Compound  Symmetry  Theory  Formation energy per atom [eV atom⁻¹]
RbKCuAs  P21/m  r2SCAN+rVV10  -0.43
KNaSe3  Cmc2_1, #36  r2SCAN+rVV10  -0.86
Co5ZnAl2B2  P4/mbm, #127  DFT (r2SCAN)  -0.29
Tl3Tb2DyTe6  C2/m, #12  r2SCAN+rVV10  -1.24